{"compound": "cubic CeO2", "system": "point defect Si_i", "method": "r²SCAN with HSE06 band edges + a polaron self-interaction correction", "remark": "a lower state may be missing; an unsure finite-size correction", "ZPL energy for hole capture by the +3 charge state [eV]": 2.90, "structural relaxation energy after a defect of charge +3 captures a hole [eV]": 0.56, "mean phonon energy Eph for capture of a hole by the +3 charge state [meV]": 65, "lower bound on the Huang–Rhys factor S for hole capture in charge state +3": 8.7, "classical activation energy for non-radiative capture of a hole by the defect with charge +3 [eV]": 2.45, "FWHM at 300 K of the luminescence from hole capture by a centre of charge +3 [eV]": 0.49}
{"compound": "3C-SiC", "system": "point defect Al_C", "method": "HSE", "remark": "not checked against measurements", "ZPL energy for hole capture by the -1 charge state [eV]": 1.79, "structural relaxation energy after a defect of charge -1 captures a hole [eV]": 0.35, "mean phonon energy Eph for capture of a hole by the -1 charge state [meV]": 80, "lower bound on the Huang–Rhys factor S for hole capture in charge state -1": 4.4, "classical activation energy for non-radiative capture of a hole by the defect with charge -1 [eV]": 1.45, "luminescence peak if a centre of charge -1 captures a hole radiatively [eV]": 1.43}
{"compound": "monoclinic ordered Sc0.125Al0.875N", "space_group": "Cm, No. 8", "system": "point defect B_i, ordered alloy", "method": "r²SCAN with HSE06 band edges", "remark": "a lower state may be missing; an unsure finite-size correction", "zero-phonon line for electron capture in charge state +3 [eV]": 2.90, "reorganization energy for electron capture by the q = +3 defect [eV]": 0.85, "average vibrational quantum for electron capture by a centre of charge +3 [meV]": 72, "lower limit of the Huang-Rhys parameter for electron capture at q = +3": 11.7, "classical barrier height Eb for radiationless electron capture at defect charge +3 [eV]": 1.25, "spectral width of the emission at T = 300 K (e⁻ capture, initial q = +3) [eV]": 0.62}
{"compound": "zinc blende GaAs", "space_group": "F-43m, No. 216", "system": "point defect Ru_Ga", "method": "r²SCAN with HSE06 band edges", "zero-phonon line for electron capture in charge state +1 [eV]": 0.70}
{"compound": "HfZrO4", "space_group": "P-1", "system": "interstitial Na, an ordered alloy", "method": "DD-RSH-CAM", "remark": "a lower state may be missing; the carriers may be the host's own; this method missed its lab check on levels", "ZPL energy for hole capture by the 0 charge state [eV]": 5.80, "structural relaxation energy after a defect of charge 0 captures a hole [eV]": 1.05, "luminescence peak if a centre of charge 0 captures a hole radiatively [eV]": 4.75, "FWHM at 300 K of the luminescence from hole capture by a centre of charge 0 [eV]": 0.67}
{"compound": "B4C", "space_group": "Cm", "system": "interstitial Co", "method": "r²SCAN with HSE06 band edges", "remark": "a lower state may be missing", "zero-phonon line for electron capture in charge state +1 [eV]": 2.22, "reorganization energy for electron capture by the q = +1 defect [eV]": 0.34, "average vibrational quantum for electron capture by a centre of charge +1 [meV]": 73, "lower limit of the Huang-Rhys parameter for electron capture at q = +1": 4.6, "classical barrier height Eb for radiationless electron capture at defect charge +1 [eV]": 2.64, "spectral width of the emission at T = 300 K (e⁻ capture, initial q = +1) [eV]": 0.39}
{"compound": "monoclinic As2Se3", "space_group": "C2/m, No. 12", "system": "point defect Ru_As, Wyckoff position 4i, 6-fold coordinated by Se, average bond length 2.68 Å", "method": "r²SCAN+rVV10 with HSE06 band edges", "remark": "this method missed its lab check on levels", "ZPL energy for hole capture by the -1 charge state [eV]": 0.65, "structural relaxation energy after a defect of charge -1 captures a hole [eV]": 0.10, "FWHM at 300 K of the luminescence from hole capture by a centre of charge -1 [eV]": 0.17}
{"compound": "alpha-quartz SiO2", "system": "point defect Nb_Si", "method": "r²SCAN with HSE06 band edges", "remark": "this method missed its lab check on levels", "ZPL energy for hole capture by the 0 charge state [eV]": 4.85, "structural relaxation energy after a defect of charge 0 captures a hole [eV]": 1.58, "mean phonon energy Eph for capture of a hole by the 0 charge state [meV]": 86, "lower bound on the Huang–Rhys factor S for hole capture in charge state 0": 18.4, "classical activation energy for non-radiative capture of a hole by the defect with charge 0 [eV]": 1.70, "FWHM at 300 K of the luminescence from hole capture by a centre of charge 0 [eV]": 0.90}
{"compound": "rock salt MgO", "system": "point defect Cu_i", "method": "HSE", "remark": "a lower state may be missing; this method missed its lab check on levels", "zero-phonon line for electron capture in charge state +2 [eV]": 5.55, "reorganization energy for electron capture by the q = +2 defect [eV]": 1.31, "average vibrational quantum for electron capture by a centre of charge +2 [meV]": 78, "lower limit of the Huang-Rhys parameter for electron capture at q = +2": 16.8, "classical barrier height Eb for radiationless electron capture at defect charge +2 [eV]": 3.42, "photoluminescence peak energy for radiative recombination of a conduction-band electron with the defect in charge state +2 [eV]": 4.23}
{"compound": "cubic BAs", "system": "point defect Co_B", "method": "DD-RSH-CAM", "remark": "this method missed its lab check on levels", "zero-phonon line for electron capture in charge state 0 [eV]": 1.33, "reorganization energy for electron capture by the q = 0 defect [eV]": 0.12, "average vibrational quantum for electron capture by a centre of charge 0 [meV]": 69, "lower limit of the Huang-Rhys parameter for electron capture at q = 0": 1.8, "classical barrier height Eb for radiationless electron capture at defect charge 0 [eV]": 2.90, "photoluminescence peak energy for radiative recombination of a conduction-band electron with the defect in charge state 0 [eV]": 1.20}
{"compound": "cubic SrTiO3", "space_group": "Pm-3m, No. 221", "system": "point defect W_i", "method": "DD-RSH-CAM", "remark": "a lower state may be missing; an unsure finite-size correction; this method missed its lab check on levels", "ZPL energy for hole capture by the +5 charge state [eV]": 2.38, "structural relaxation energy after a defect of charge +5 captures a hole [eV]": 0.98, "mean phonon energy Eph for capture of a hole by the +5 charge state [meV]": 67, "lower bound on the Huang–Rhys factor S for hole capture in charge state +5": 14.6, "classical activation energy for non-radiative capture of a hole by the defect with charge +5 [eV]": 0.50, "luminescence peak if a centre of charge +5 captures a hole radiatively [eV]": 1.40}
{"compound": "GeSi3", "space_group": "P-4m2", "system": "interstitial Zn, an ordered alloy", "method": "HSE", "remark": "a lower state may be missing; this method missed its lab check on levels", "ZPL energy for hole capture by the 0 charge state [eV]": 0.51, "structural relaxation energy after a defect of charge 0 captures a hole [eV]": 0.02, "luminescence peak if a centre of charge 0 captures a hole radiatively [eV]": 0.49, "FWHM at 300 K of the luminescence from hole capture by a centre of charge 0 [eV]": 0.08}
{"compound": "tetragonal PbTiO3", "system": "point defect Fe_Ti", "method": "r²SCAN with HSE06 band edges", "remark": "this method missed its lab check on levels", "ZPL energy for hole capture by the -2 charge state [eV]": 2.39, "structural relaxation energy after a defect of charge -2 captures a hole [eV]": 0.36, "mean phonon energy Eph for capture of a hole by the -2 charge state [meV]": 71, "lower bound on the Huang–Rhys factor S for hole capture in charge state -2": 5.1, "classical activation energy for non-radiative capture of a hole by the defect with charge -2 [eV]": 2.87, "FWHM at 300 K of the luminescence from hole capture by a centre of charge -2 [eV]": 0.40}
{"compound": "monoclinic HfO2", "space_group": "P21/c, No. 14", "system": "point defect Er_Hf", "method": "r²SCAN with HSE06 band edges + a polaron self-interaction correction", "remark": "a charge may not be stable; this method missed its lab check on levels", "zero-phonon line for electron capture in charge state 0 [eV]": 4.91, "reorganization energy for electron capture by the q = 0 defect [eV]": 1.05, "average vibrational quantum for electron capture by a centre of charge 0 [meV]": 48, "lower limit of the Huang-Rhys parameter for electron capture at q = 0": 21.8, "classical barrier height Eb for radiationless electron capture at defect charge 0 [eV]": 3.53, "spectral width of the emission at T = 300 K (e⁻ capture, initial q = 0) [eV]": 0.62}
{"compound": "rutile TiO2", "space_group": "P42/mnm, No. 136", "system": "point defect H_O", "method": "r²SCAN with HSE06 band edges + a polaron self-interaction correction", "remark": "this method missed its lab check on levels", "ZPL energy for hole capture by the 0 charge state [eV]": 3.20, "structural relaxation energy after a defect of charge 0 captures a hole [eV]": 0.60, "mean phonon energy Eph for capture of a hole by the 0 charge state [meV]": 83, "lower bound on the Huang–Rhys factor S for hole capture in charge state 0": 7.2, "classical activation energy for non-radiative capture of a hole by the defect with charge 0 [eV]": 2.79, "FWHM at 300 K of the luminescence from hole capture by a centre of charge 0 [eV]": 0.55}
{"compound": "2H-MoSe2", "space_group": "P63/mmc", "system": "interstitial C", "method": "r²SCAN+rVV10 with HSE06 band edges", "remark": "a lower state may be missing", "ZPL energy for hole capture by the -1 charge state [eV]": 0.77, "structural relaxation energy after a defect of charge -1 captures a hole [eV]": 0.40, "mean phonon energy Eph for capture of a hole by the -1 charge state [meV]": 23, "lower bound on the Huang–Rhys factor S for hole capture in charge state -1": 17.1, "classical activation energy for non-radiative capture of a hole by the defect with charge -1 [eV]": 0.09, "FWHM at 300 K of the luminescence from hole capture by a centre of charge -1 [eV]": 0.35}